[DFT (r2SCAN)] ZrTiSi2 in P2_1/m (remark: metallic, and in good metals electrons carry most of the heat): electronic thermal conductivity from the Wiedemann–Franz law at room temperature = 33 W/mK, K/G = 1.52, compressional wave velocity = 7.51 km s⁻¹, transverse acoustic velocity = 4.44 km s⁻¹, Debye velocity = 4.92 km s⁻¹, Debye temperature (ΘD) = 578 K, minimal lattice thermal conductivity (k_min) = 1.4 W/mK
[DFT (r2SCAN)] Gd2Mg3Ni2 in Cmmm (remark: metallic, and in good metals electrons carry most of the heat): electronic contribution to the thermal conductivity (WF law, PBEsol, 300 K) = 27 W/mK, K/G = 2.61, compressional wave velocity = 3.83 km s⁻¹, transverse acoustic velocity = 1.93 km s⁻¹, Debye velocity = 2.16 km s⁻¹, Debye temperature (ΘD) = 231 K, minimal lattice thermal conductivity (k_min) = 0.55 W/mK
[DFT (r2SCAN)] L21 NdAu2In (remark: metallic, and in good metals electrons carry most of the heat): electronic thermal conductivity from the Wiedemann–Franz law at room temperature = 22 W/mK, K/G = 4.92, compressional wave velocity = 3.11 km s⁻¹, transverse acoustic velocity = 1.25 km s⁻¹, Debye velocity = 1.41 km s⁻¹, Debye temperature (ΘD) = 149 K, minimal lattice thermal conductivity (k_min) = 0.39 W/mK
[DFT (r2SCAN)] La4CO3 in Cmmm (remark: metallic, and in good metals electrons carry most of the heat): electronic thermal conductivity from the Wiedemann–Franz law at room temperature = 28 W/mK, K/G = 1.91, compressional wave velocity = 5.44 km s⁻¹, transverse acoustic velocity = 3.02 km s⁻¹, Debye velocity = 3.36 km s⁻¹, Debye temperature (ΘD) = 382 K, minimal lattice thermal conductivity (k_min) = 0.93 W/mK